Calculated properties

When AgAuHgSiTe4 [I-4] is calculated with DFT (LDA), the compression modulus is 58 GPa.

We ran RPBE on the orthorhombic Sr2Si(010) surface [Pnma] (10.2 Å slab) (remark: doubtful: it includes the strain energy of another functional's geometry) and found that its surface energy σ is 0.6 J/m².

When the rhombohedral FePd(11-20) surface [R-3m] (9.5 Å slab) is calculated with DFT-r2SCAN, the N(E) within ~0.2 eV of EF is 0.737 states/eV per atom, the DOS spin polarization near EF is -62.62 % and the highest spin magnetic moment among all atomic sites is 3.218 μ_B.

We ran PW91 on Mo-site In in cubic MoOSe [P213] (dopant: In, 25%) and found that its N(E) within ~0.4 eV of EF is 0.618 states/eV per atom.

When a neutral vacant Te site (site 4 of 4) in monoclinic SnGe4STe4 [Cm] (supercell size: 30 atoms, reference: pure elements) is calculated with DFT-PBE, the formation energy E_f is 2.2 eV.

We ran AM05 on a neutral vacant Si site (site 5 of 5) in monoclinic GeSi5N8 [Pm] (simulation box of 28 atoms) and found that its M_tot per cell is 3.977 μ_B and its highest spin magnetic moment among all atomic sites is 0.637 μ_B.

When the rutile HfO2(001) surface (19.4 Å slab) is calculated with DFT-PBE, the electron affinity is 2.0 eV. When HfO2 (phase not stated) is measured, the electron affinity is 2.7 eV.

We ran DFT-PBE on tetragonal TiVO4 [I-4m2] and found that its formation energy per atom is -2.7 eV atom⁻¹.